At the r²SCAN+rVV10 level, a freestanding Hf$_{0.5}$Zr$_{0.5}$O$_{2}$ membrane with (101) faces and 8 cation layers, derived from the polar oIII polymorph (Pca2_1) (polar axis c, Hf and Zr in alternate planes, with 1 × (O replaced by N on the positive face and H⁺ added on the negative face) per 37 Å² cell) (remark: not checked against measurements) shows a percent change in the distance between cation planes 1 and 2 with respect to the bulk (counting from the positively polarized surface) of -8.1 %, a percent change in the distance between cation planes 2 and 3 with respect to the bulk (counting from the positively polarized surface) of 2.1 %, a percent change in the distance between cation planes 3 and 4 with respect to the bulk (counting from the positively polarized surface) of 0.3 %, a percent change in the distance between cation planes 4 and 5 with respect to the bulk (counting from the positively polarized surface) of 0.0 %, a percent change in the distance between cation planes 5 and 6 with respect to the bulk (counting from the positively polarized surface) of -1.5 % and a percent change in the distance between cation planes 6 and 7 with respect to the bulk (counting from the positively polarized surface) of 4.8 %. At the DFT-HSE06 level, a nitrogen-on-oxygen substitution neighboring a fluorine-on-oxygen substitution in θ-aluminum(III) oxide (lowest-energy configuration for each charge state) (remark: not checked against measurements) shows a relaxation volume in charge state 0 of 4.3 Å³, a dE_f/dε for biaxial strain in the (001) plane, tension positive, q = 0 of -97 meV/% and a dE_f/dε (uniaxial stress ∥ [100], tensile ε > 0, q = 0) of -24 meV/%. According to ωB97X-D3(BJ), the reactant complex of the gas-phase abstraction Ru(C6H6)(chd) + H → Ru(cyclo[CH2CHCHCHCHCH])(C6H6) + H2 (doublet; chd: 1,3-cyclohexadiene) has a d(C–H) for the bond broken by the reaction of 1.11 angstrom, a bond order (Mayer) of the C–H bond broken on going from reactants to products of 0.93, a H–H distance (bond formed in the reaction) of 3.09 angstrom and a bond order (Mayer) of the H-H bond created by the reaction of 0.00. According to DFT-HSE06, Lu-substituted wurtzite Al$_{0.75}$Sc$_{0.25}$N (2.08% cation-site substitution) (fully relaxed Al$_{35}$Sc$_{12}$LuN$_{48}$ supercell, one special quasi-random structure) (remark: the same calculation in r2SCAN+rVV10 missed its lab check) has an ε∞ (E ⊥ c) of 4.64 and an ε$_{∞}$ parallel to c of 4.83. At the B3LYP-D4/C-PCM level, Ge–Ge oxidation in Ge(GeH$_{3}$)(OH)$_{2}$–GeH$_{3}$ (Ge cluster model) by ClO⁻(aq) (3 extra explicit H2O, [etchant] = 1 M, multistep oxidation pathway) (remark: this method missed its lab check; ωB97M-V's barriers for Ge and SiGe are far above those from measured etch rates) shows a Gibbs free energy increase at 25 °C between the two points that define the ωB97M-V barrier of 64.0 kJ mol⁻¹. At the r²SCAN+rVV10 with HSE06 band edges level, a chlorine-on-sulfur substitution in ordered GeSe$_{0.75}$S$_{0.25}$ (P$\bar{1}$) (chemically ordered alloy) (remark: a further charge may be stable; this method missed its lab check) shows a maximum stable charge state of 1 e and a q$_{min}$ (lowest stable charge state) of 0.00 e. At the r²SCAN+SOC + Boltzmann transport with a constant mean free path level, TaB (Cmcm) (r2SCAN structure, axes c < a < b) (remark: the same calculation in r2SCAN missed its lab check) shows an apparent carrier concentration from the magnitude of the mean Hall coefficient at 295 K of 0.851 ×10²² cm⁻³ and a 295 K Hall mobility per nm of MFP of 4.37 cm2/V·s. According to r²SCAN with half a core hole, an O atom (neighbours In at 2.01 Å (which has 4 O), In at 2.17 Å (6 O), In at 2.30 Å (6 O), Zn at 2.32 Å (5 O); 2.28 Å from the defect) at an O vacancy (charge +2; the missing O was bonded to 2 In and 1 Zn; nearest metals Zn at 2.0 Å, In at 2.4 Å, In at 2.6 Å, In at 3.1 Å and Zn at 3.1 Å) in non-crystalline In–Ga–Zn oxide with [In]:[Ga]:[Zn] = 4:2:3 (broadening of 1 eV, energy axis shifted so the ZnO peak matches experiment) (remark: such values missed their lab check; a learned potential made the glass) has an O K-edge XANES onset energy at σ = 0.25 Mb of 530.64 eV, a center of gravity of the O K-edge absorption from 528 to 548 eV of 538.16 eV, an O K-edge NEXAFS peak position (1st of 3) of 534.0 eV, a hν at the 2nd of 3 O K-edge absorption maxima of 536.8 eV and an energy of the 3rd of 3 peaks in the O K-edge XAS spectrum of 540.7 eV. According to transition-state theory on HSE06-D3(BJ)//r²SCAN+rVV10, the reaction Mo(CO)6 → MoC6O6(NH2)* (in which the surface's Si-N bond parts, with what it took from the surface in brackets) at a full inhibitor layer of 2,2,6,6-tetramethyl-3,5-heptanedione (enol) (bound by Hthd + NH2* → C11H19O2* + NH3; 1.7 per nm²), less one molecule per cell, on amorphous Si3N4 with 4.3 NH2 and 4.3 NH per nm² (1.16 nm² cell, gas at 10 Pa) (remark: not checked against measurements; its edge-sharing tetrahedra may be unusually reactive; one patch of a glass that a learned potential made; the product can fall back, so it assumes a further step that takes 1 s; the reference layer relaxed to a lower form; the slab has a lower form; with estimated vibrations) has a log10 of the net rate per site in s⁻¹ at 150 °C, ignoring competing reactions of -11.3, a log10 of the net rate per site in s⁻¹ at 250 °C, ignoring competing reactions of -9.2 and a log10 of the net rate per site in s⁻¹ at 350 °C, ignoring competing reactions of -8.6. According to r²SCAN+rVV10, the reaction Al-N + H2O → Al-OH + H-N of one molecule with one Al-N bond in Al$_{3}$O$_{3}$N in non-crystalline form (Al–N 1.78 Å, one bond taken as typical, target Al linked to 2 O and 2 N, outgoing N linked to 4 Al at 94°/110°/116° to the bond) (remark: barely checked against measurements; a learned potential made the glass; other bonds change too; probably about 0.2 eV too low, to judge by coupled cluster on molecules; the search is unsure in glasses with a metal; the attacked bond doesn't fully break; a higher saddle may lie on the way) has an energy of the transition state with respect to the separated reactants (free molecule and glass) of 1.52 eV and an activation barrier ΔE‡ referenced to the molecule's most stable precursor state at the bond of 1.17 eV. According to r²SCAN+rVV10//rev-vdW-DF2, a (11$\bar{2}$1) slab of VSi$_{2}$ (vanadium disilicide) (P6$_{2}$22) (outer planes as cut: VSi2/Si/VSi/VSi2 at depths of 0.0/1.4/1.5/1.8 Å) (remark: not checked against measurements) has a surface energy γ of 2.89 J m-2. According to optB88-vdW//rev-vdW-DF2, CH$_{3}$CH$_{2}$CH$_{2}$CH$_{2}$ adsorbed on an aluminum-terminated γ-TiAl(110) slab (remark: the same calculation in rev-vdW-DF2 missed its lab check) has a formation energy referenced to gas-phase CH$_{4}$ and H$_{2}$ of 2.29 eV.